Simulation summary

elemental silicon (Si) [Fd-3m], interstitial La at the perfect 60° dislocation, Burgers vector 1/2⟨110⟩, line along ⟨110⟩, glide plane (111), core structure: glide set, with a 5/7 ring and its core atoms paired along the line, one defect per 15.4 Å of line | HSE06 on r2SCAN geometries (remark: not checked against measurements) | equilibrium charge state q at the dislocation core for E_F = E_VBM + E_g/2 1 e | lowest-formation-energy charge state in the bulk crystal, E_F at midgap 1 e | charge transition level ε(+2/+1) at the dislocation core, relative to the bulk VBM 0.39 eV | bulk defect level (+3/+1) above E_v 0.13 eV | bulk defect level (+1/0) above E_v 0.67 eV | bulk defect level (0/-1) above E_v 1.00 eV